Computed values

Calculations on B19 Ti<sub>2</sub>NiCu [Pmm2, no. 25] with r2SCAN yield a d<sub>NN</sub>(Ti–Cu) of 2.56 Å and a d<sub>NN</sub>(Ti–Ni) of 2.56 Å.
Calculations on Au<sub>3</sub>AsS<sub>3</sub> [R3c, no. 161] with r2SCAN yield a d<sub>NN</sub>(Au–S) of 2.31 Å and a d<sub>NN</sub>(As–S) of 2.32 Å.
With r²SCAN+U, we obtain for Rb<sub>2</sub>Pu<sub>2</sub>O<sub>7</sub> [Imma, no. 74] a d<sub>NN</sub>(Pu–O) of 1.80 Å and a d<sub>NN</sub>(Rb–O) of 2.75 Å.
With r2SCAN, we obtain for ZrWB<sub>2</sub> [Amm2, no. 38] a minimum B–B interatomic distance of 1.85 Å, a d<sub>NN</sub>(W–B) of 2.32 Å and a d<sub>NN</sub>(Zr–B) of 2.47 Å.
With r2SCAN, we obtain for Sc<sub>5</sub>Hf<sub>3</sub>As<sub>8</sub> [R-3m, no. 166] a d<sub>NN</sub>(Hf–As) of 2.71 Å and a d<sub>NN</sub>(Sc–As) of 2.72 Å.
Calculations on USr3S6 [R-3c] with r²SCAN+rVV10 yield a d<sub>NN</sub>(U–S) of 2.54 Å and a d<sub>NN</sub>(Sr–S) of 3.03 Å.
With r2SCAN, we obtain for NiRu<sub>2</sub>Ir<sub>6</sub> [C2/m, no. 12] a d<sub>NN</sub>(Ru–Ir) of 2.63 Å, a minimum Ir–Ir interatomic distance of 2.65 Å and a d<sub>NN</sub>(Ni–Ir) of 2.67 Å.
With r2SCAN, we obtain for Pd4CuAl [C2/m] a d<sub>NN</sub>(Pd–Al) of 2.55 Å and a d<sub>NN</sub>(Pd–Cu) of 2.57 Å.
Calculations on Ba<sub>3</sub>InSn<sub>2</sub>O<sub>9</sub> [P-3m1, no. 164] with r2SCAN yield a d<sub>NN</sub>(Sn–O) of 2.05 Å, a d<sub>NN</sub>(In–O) of 2.14 Å and a d<sub>NN</sub>(Ba–O) of 2.94 Å.
With r2SCAN, we obtain for FeAl [P2<sub>1</sub>/m, no. 11] a minimum Fe–Fe interatomic distance of 2.44 Å and a d<sub>NN</sub>(Fe–Al) of 2.46 Å.
Calculations on Sr<sub>3</sub>AgAl<sub>3</sub> [C2/m, no. 12] with r2SCAN yield a minimum Al–Al interatomic distance of 2.63 Å, a d<sub>NN</sub>(Ag–Al) of 2.71 Å, a d<sub>NN</sub>(Sr–Al) of 3.34 Å and a d<sub>NN</sub>(Sr–Ag) of 3.38 Å.
With r²SCAN+U, we obtain for BiNiPtO<sub>6</sub> [P4<sub>2</sub>nm, no. 102] a d<sub>NN</sub>(Pt–O) of 1.95 Å, a d<sub>NN</sub>(Ni–O) of 2.02 Å and a d<sub>NN</sub>(Bi–O) of 2.10 Å.
With r2SCAN, we obtain for YbCmS<sub>3</sub> [Cmcm, no. 63] a d<sub>NN</sub>(Yb–S) of 2.63 Å and a d<sub>NN</sub>(Cm–S) of 2.76 Å.
With r2SCAN, we obtain for Pb<sub>2</sub>AuNpO<sub>8</sub> [C2/m, no. 12] a d<sub>NN</sub>(Np–O) of 1.86 Å, a d<sub>NN</sub>(Au–O) of 1.99 Å and a d<sub>NN</sub>(Pb–O) of 2.22 Å.
Calculations on CaHgUBr6 [P-31c] with r²SCAN+rVV10 yield a d<sub>NN</sub>(U–Br) of 2.79 Å, a d<sub>NN</sub>(Ca–Br) of 2.89 Å and a d<sub>NN</sub>(Hg–Br) of 3.57 Å.
With r2SCAN, we obtain for Nb<sub>12</sub>WAl<sub>3</sub> [Pmmm, no. 47] a minimum Nb–Nb interatomic distance of 2.51 Å, a d<sub>NN</sub>(Nb–W) of 2.87 Å and a d<sub>NN</sub>(Nb–Al) of 2.89 Å.